DFT results

Nb on Hf's site next to a vacancy of O in monoclinic HfO2 (space group P21/c) (charge +1, on the O site with 4 Hf at 2.14 to 2.25 Å, atom: Hf with 6 O at 2.04 to 2.20 Å, 2.2 Å from the defect) was studied in r2SCAN (remark: the vacancy's electrons may be shared out unevenly), where its net Bader charge on Hf in the ground state equals 2.49 e and its change in Hf Bader charge relative to the perfect crystal equals -0.16 e.